Simulation summary

Calculations on an O atom (neighbours Zn at 1.88 Å (which has 3 O), Ga at 1.90 Å (4 O), Zn at 1.99 Å (4 O), In at 2.21 Å (6 O)) in low-density amorphous InGaZnO4 (5.53 g/cm³) (defect-free, melt-quenched sample 5, broadened by 1 eV, energy scale aligned to the experimental peak of ZnO) with r2SCAN with a full core hole (remark: such values missed their lab check; a learned potential made the glass) yield an onset of the O K-edge absorption (where the cross-section reaches 0.25 Mb) of 532.58 eV, a centroid of the O K-edge absorption (over 528 to 548 eV) of 538.76 eV, a peak energy of the O K-edge absorption (1st of 4 peaks) of 535.2 eV, a peak energy of the O K-edge absorption (2nd of 4 peaks) of 538.2 eV, a peak energy of the O K-edge absorption (3rd of 4 peaks) of 540.9 eV and a peak energy of the O K-edge absorption (4th of 4 peaks) of 545.9 eV.